Crystal; System; Functional; Remark; Result
AlAs (F-43m) with Cd replacing 3.12% of the Al atoms (6.8×10²⁰ cm⁻³); neutral dopants arranged periodically, fixed undoped r2SCAN cell, without spin-orbit interaction; TASK on r²SCAN geometries; not checked against measurements; dopant scattering potential for holes (rms matrix element times cell volume, between states 0.55 Å⁻¹ apart and 0.17 eV from the band edge) 110 eV Å³
CdTe (F-43m) with Sb replacing 6.25% of the Te atoms (9.0×10²⁰ cm⁻³); periodically repeated neutral impurity, at the pure host's r2SCAN+rVV10 lattice constants, SOC not included; LAK on r²SCAN geometries; not checked against measurements; dopant scattering potential for holes (rms matrix element times cell volume, between states 0.68 Å⁻¹ apart and 0.19 eV from the band edge) 180 eV Å³
GaAlAs2 (P-4m2) with Si on 3.12% of the As sites (6.8×10²⁰ cm⁻³); ordered alloy, periodic array of neutral dopants, at the undoped r2SCAN lattice, no spin-orbit coupling; DFT (r2SCAN); not checked against measurements; dopant scattering potential for holes (rms matrix element times cell volume, between states 0.55 Å⁻¹ apart and 0.21 eV from the band edge) 11 eV Å³
P-doped γ-InSe (space group R3m), 3.12% P on the Se sublattice, 5.3×10²⁰ cm⁻³; bulk layered crystal, periodic neutral dopants, site beside 3 In (lower half of its layer, along z), undoped r2SCAN+rVV10 lattice, site symmetry 3m, no SOC; HSE06 on r²SCAN+rVV10 geometries; "not checked against measurements; another form is close in energy, and other methods may prefer it"; dopant scattering potential for holes (rms matrix element times cell volume, between states 0.52 Å⁻¹ apart and 0.36 eV from the band edge) 250 eV Å³
heavily Zn-doped InAlP2 (P-4m2) with 3.12% substitution on the In sublattice (3.4×10²⁰ cm⁻³); neutral dopants arranged periodically in an ordered alloy, fixed undoped r2SCAN cell, without spin-orbit interaction; DFT (r2SCAN); not checked against measurements; dopant scattering potential for holes (rms matrix element times cell volume, between states 0.48 Å⁻¹ apart and 0.17 eV from the band edge) 120 eV Å³
CdTe (F-43m) with Na replacing 1.56% of the Cd atoms (2.3×10²⁰ cm⁻³); periodically repeated neutral impurity, at the pure host's r2SCAN+rVV10 lattice constants, SOC not included; LAK on r²SCAN geometries; not checked against measurements; dopant scattering potential for holes (rms matrix element times cell volume, between states 0.42 Å⁻¹ apart and 0.12 eV from the band edge) 34 eV Å³
CdTe (F-43m) with P replacing 3.12% of the Te atoms (4.5×10²⁰ cm⁻³); periodically repeated neutral impurity, at the pure host's r2SCAN+rVV10 lattice constants, SOC not included; DFT (r2SCAN); not checked against measurements; dopant scattering potential for holes (rms matrix element times cell volume, between states 0.48 Å⁻¹ apart and 0.18 eV from the band edge) 47 eV Å³
2H-MoTe2 (space group P63/mmc) with Ta replacing 2% of the Mo atoms (2.6×10²⁰ cm⁻³); non-SOC calculation, bulk layered phase, ordered array of charge-neutral dopants, undoped lattice constants from r2SCAN+rVV10; TASK on r²SCAN+rVV10 geometries; not checked against measurements; dopant scattering potential for holes (rms matrix element times cell volume, between states 1.08 Å⁻¹ apart and 0.10 eV from the band edge) 36 eV Å³
GaAlAs2 in the P-4m2 structure with 12.5% Zn occupancy of the Ga sublattice (1.4×10²¹ cm⁻³); neutral dopants arranged periodically in an ordered alloy, fixed undoped r2SCAN cell, without spin-orbit interaction; LAK on r²SCAN geometries; not checked against measurements; dopant scattering potential for holes (rms matrix element times cell volume, between states 0.78 Å⁻¹ apart and 0.23 eV from the band edge) 68 eV Å³
AlAs (F-43m) with C replacing 3.12% of the As atoms (6.8×10²⁰ cm⁻³); neutral dopants arranged periodically, fixed undoped r2SCAN cell, without spin-orbit interaction; HSE06 on r²SCAN geometries; not checked against measurements; dopant scattering potential for holes (rms matrix element times cell volume, between states 0.55 Å⁻¹ apart and 0.17 eV from the band edge) 58 eV Å³
GaSb (F-43m) with Si replacing 3.12% of the Sb atoms (5.5×10²⁰ cm⁻³); periodically repeated neutral impurity, at the pure host's r2SCAN+rVV10 lattice constants, SOC not included; DFT (r2SCAN); not checked against measurements; dopant scattering potential for holes (rms matrix element times cell volume, between states 0.52 Å⁻¹ apart and 0.30 eV from the band edge) 25 eV Å³
InSb (F-43m) with Cd replacing 6.25% of the In atoms (9.0×10²⁰ cm⁻³); periodically repeated neutral impurity, at the pure host's r2SCAN+rVV10 lattice constants, SOC not included; DFT (r2SCAN); not checked against measurements; dopant scattering potential for holes (rms matrix element times cell volume, between states 0.68 Å⁻¹ apart and 0.27 eV from the band edge) 72 eV Å³
Zn-doped γ-InSe (space group R3m), 2% Zn on the In sublattice, 3.4×10²⁰ cm⁻³; bulk, neutral dopants in a periodic supercell, site with 3 Se and 1 In neighbors below the layer midplane (along z), pristine r2SCAN+rVV10 lattice constants, 3m site symmetry, SOC neglected; TASK on r²SCAN+rVV10 geometries; "not checked against measurements; another form is close in energy, and other methods may prefer it"; dopant scattering potential for holes (rms matrix element times cell volume, between states 0.62 Å⁻¹ apart and 0.27 eV from the band edge) 170 eV Å³